Compound; Space group; Case; Functional; Remark; Near-Fermi-level density of states (DOS, window half-width ≈ 0.2 eV) [states/eV per atom]
CaCu5-type YCu₅; P6/mmm, #191; biaxially strained by -1.5% in the (0001) plane; revTPSS; doubtful: the average over energy may be far from the value at the Fermi level itself, and can even change the other way; 0.534